Computed values

clean W(110), Mo(CO)6 adsorbed on a full inhibitor layer of pyrrole (bound by pyrrole → C4H4N* + ½ H2; 4.7 per nm²), at a gas pressure of 10 Pa, in a 1.48 nm² simulation cell | transition-state theory on rev-vdW-DF2//r2SCAN+rVV10 (remark: not checked against measurements; with estimated vibrations) | log10 θ_mol,eq (fractional, non-reactive) at 250 °C: -8.0
amorphous SiO₂ with 4.1 OH/nm², bis(2,4-dimethylpentadienyl)ruthenium adsorbed on a full inhibitor layer of (dimethylamino)trimethylsilane (bound by SiMe3(NMe2) + H* → SiC3H9* + C2H7N; 2.8 per nm²), less one molecule per cell,, at a gas pressure of 10 Pa, in a 1.45 nm² simulation cell | transition-state theory on r2SCAN+rVV10 (remark: not checked against measurements; one patch of a glass that a learned potential made; the slab has a lower form; with estimated vibrations) | log10 θ_mol,eq (fractional, non-reactive) at 250 °C: -8.7